Computed values

Q: What does RPBE on r2SCAN geometries give for the point defect Ag_Os in OsAl (space group Pm3̄m, #221) (chemical-potential range limited by precipitation of the pure elements or by vacancies forming spontaneously, without other compounds as competing phases) (remark: not checked against measurements)?
A: The solution energy (Os-rich, Ag from bulk Ag) is 0.56 eV and the solution energy (Al-rich, Ag from bulk Ag) is -0.17 eV.

Task: estimate the TASK result for an O vacancy with added NH near the interface of amorphous La₂O₃ on amorphous SiO₂ (z = 0.5 Å into amorphous La₂O₃, with z = 0 at interface 1) (remark: one site in one model; a metastable level in HSE06; the passivant doesn't stay bonded at the defect; includes a wider rearrangement of the stack; involves a charge at which the stack's own anions bond to each other; an unsure charge correction; its depth differs with its charge; the same calculation in HSE06 missed its lab check).
Answer: transition level above valence band of amorphous La2O3 (+5/+4) 1.06 eV

Task: estimate the HISS result for a dangling bond on an N atom bonded to three Ga, near the Al₂SiO₅–GaN(0001) interface (1.1 Å into the GaN from interface 2, the N face, (000-1), of GaN against Al2SiO5, total charge 0, reaction: N• + H2 → N-H + H) (remark: one path at one site in one model; not checked against measurements).
Answer: reaction energy from separated reactants to separated products -0.35 eV

Task: estimate the r2SCAN result for H GB diffusion in bcc W (along the Σ3(111)[11̄0] STGB) (remark: this method missed its lab check).
Answer: migration barrier of the interstitial H (along [1-10]) 0.68 eV and migration barrier of the interstitial H (along [11-2]) 0.68 eV

Q: What does G0W0@ωB97X-D3(BJ)//ωB97X-D3(BJ) give for gaseous CF3SO3H (name: trifluoromethanesulfonic acid) (remark: not checked against measurements)?
A: The binding energy of occupied level 18 (counted from the highest, with levels of like energy grouped) is 36.6 eV and the binding energy of occupied level 19 (counted from the highest, with levels of like energy grouped) is 39.4 eV.

Task: estimate the r2SCAN with a full core hole result for an O atom (neighbours Ga at 1.88 Å (which has 4 O), Zn at 1.94 Å (4 O), In at 2.13 Å (5 O), In at 2.39 Å (6 O)) in amorphous 3:1:2 indium-gallium-zinc oxide (quenched sample no. 5, free of defects, convolved with a 1 eV broadening function, energies calibrated on the observed peak of ZnO) (remark: such values missed their lab check; a learned potential made the glass).
Answer: onset of the O K-edge absorption (where the cross-section reaches 0.25 Mb) 532.36 eV, centroid of the O K-edge absorption (over 528 to 548 eV) 538.78 eV, peak energy of the O K-edge absorption (1st of 2 peaks) 534.8 eV and peak energy of the O K-edge absorption (2nd of 2 peaks) 537.9 eV

Q: What does PBEsol ΔSCF on r2SCAN geometries give for the V_O–Hᵢ center in zircon (ZrSiO₄) (charge -1, atom: O with 1 Si at 1.62 Å and 2 Zr at 2.25 to 2.34 Å, 4.1 Å from the defect) (remark: such values missed their lab check)?
A: The core-level O 1s binding-energy shift (relative to the perfect crystal) is -0.70 eV.

Task: estimate the r2SCAN result for an O atom (bonded to 2 In and 1 Ga; 2.23 Å from the defect) at an O vacancy (charge +2; the missing O was bonded to 3 In and 1 Ga; nearest metals Ga at 2.0 Å, In at 2.3 Å, In at 2.7 Å, In at 2.8 Å and In at 3.1 Å) in In-Ga-O in the amorphous phase (In:Ga at. ratio 3:1) (remark: such values missed their lab check; a learned potential made the glass).
Answer: quadrupole coupling C_Q of ¹⁷O -4.22 MHz and field-gradient asymmetry η 0.84

Q: What does rev-vdW-DF2 give for the reaction MoOF4* → MoOF3* + F* on Mo(110) precovered with 14.3 Al per nm² (1.12 nm² cell) (remark: this method missed its lab check on clean surfaces' barriers)?
A: The energy of the transition state relative to the gas-phase reactant is -3.06 eV and the energy of the transition state less that on the clean surface, both relative to the gas is 0.37 eV.

Q: What does PBEsol on HSE06 geometries give for the point defect Pt_Si in 4H-SiC (space group P6₃mc, #186) (4H polytype, charge -2, spin 1, on the hexagonal site of Si, about C3v symmetry, nucleus: Si with 4 C at 1.80 to 1.90 Å, 3.1 Å from the atom with the most spin, mean of 3 alike) (remark: the ground state is unsure; a mean over unlike nuclei or directions)?
A: The net spin on the atom (in its Voronoi cell) is 0.014 electrons.

Q: What does r2SCAN give for a Ga dangling bond (backed by two As and one O) with Ge in place of the Ga near the interface of Al2O3 on cation-terminated In0.5Ga0.5As(001) (0.3 Å deep in In₀.₅Ga₀.₅As, measured from interface 2, its cation-terminated (001) bottom face adjoining Al₂O₃) (remark: one site in one model; one charge is only metastable; the same calculation in HSE06 missed its lab check)?
A: The transition level above valence band of In0.5Ga0.5As (0/-1) is 1.60 eV.

Q: What does HSE06 on r2SCAN geometries give for an O atom (bonded to 1 In and 3 Zn; 3.18 Å from the defect) at interstitial H (charge -1; as a hydroxyl; nearest metals Zn at 2.4 Å, Zn at 2.4 Å, Zn at 2.5 Å, In at 2.5 Å and In at 3.1 Å) in In-Zn-O in the amorphous phase (In:Zn at. ratio 5:1) (remark: such values missed their lab check; a learned potential made the glass; metals trap two of the electrons, and in HSE06 such forms are almost never as stable as charge +1; includes a lasting rearrangement of the glass)?
A: The quadrupole coupling C_Q of ¹⁷O is -1.70 MHz.

Task: estimate the LAK on r2SCAN geometries result for an O atom (bonded to 1 In and 2 Ga; 3.44 Å from the defect) at interstitial H (charge -1; as H on metal; nearest metals Ga at 1.7 Å, In at 1.9 Å, In at 2.4 Å, Ga at 2.9 Å and Ga at 3.4 Å) in In-Ga-O in the amorphous phase (In:Ga at. ratio 1:2) (remark: such values missed their lab check; a learned potential made the glass; usually not the lowest form at this charge).
Answer: quadrupole coupling C_Q of ¹⁷O 4.63 MHz

Task: estimate the HSE06 ΔSCF on r2SCAN geometries result for a Zn atom (with a share of the trapped electrons; neighbours O at 2.07, 2.14, 2.19 and 2.27 Å; nearest metal Zn at 2.73 Å; 1.46 Å from the defect) at an O vacancy (charge 0; the missing O was bonded to 2 In and 2 Zn; nearest metals Zn at 1.4 Å, Zn at 1.5 Å, In at 2.4 Å, In at 2.6 Å and Zn at 3.6 Å) in amorphous In-Ga-Zn oxide (In:Ga:Zn = 3:1:1) (remark: not checked against measurements; a learned potential made the glass).
Answer: core-level Zn 2p binding-energy shift (relative to its element's mean in the defect-free film) 0.33 eV

Task: estimate the LDA result for P21/c Hf₀.₇₅Zr₀.₂₅O₂ with 6.25% of the cations replaced by Si (fully relaxed, single Hf₂₃Zr₇Si₂O₆₄ SQS) (remark: not checked against measurements).
Answer: mean optical permittivity 4.95

Q: What does transition-state theory on HSE06-D3(BJ)//r2SCAN+rVV10 with a CCSD(T) cluster correction give for the etch step (*O)2SiF2 + CH3F(g) → (*O)SiF3 + *OCH3 (CH3F breaking the Si-O back bond; once the site has reacted with 1 HF) on amorphous SiO₂ with 4.1 × 10¹⁴ F atoms/cm² (central Si with r(Si–F) = 1.56, 1.57 Å and r(Si–O) = 1.60, 1.60 Å before reaction, scissile bond 1.60 Å, A_cell = 1.45 nm²) (remark: r2SCAN+rVV10 missed its lab check on barriers; one patch of a glass that a learned potential made; one site of one small amorphous model; the surface is metastable, as it has a lower form)?
A: The log10 of the rate of crossing the barrier in s⁻¹ (from the gas at 1 Torr, per free site, 25 °C) is -38.9, the log10 of the rate of crossing the barrier in s⁻¹ (from the gas at 1 Torr, per free site, 250 °C) is -21.5, the log10 of the rate of crossing the barrier in s⁻¹ (from the gas at 1 Torr, per free site, 600 °C) is -12.0, the log10 of the rate constant of crossing the barrier in s⁻¹ (from the adsorbed state, 25 °C) is -32.5, the log10 of the rate constant of crossing the barrier in s⁻¹ (from the adsorbed state, 250 °C) is -13.5 and the log10 of the rate constant of crossing the barrier in s⁻¹ (from the adsorbed state, 600 °C) is -3.4.